{"formula": "BaRh2SnGe", "sg": "I4mm", "xc": "r²SCAN", "average interband ε₂ between 800 and 2500 nm": 23}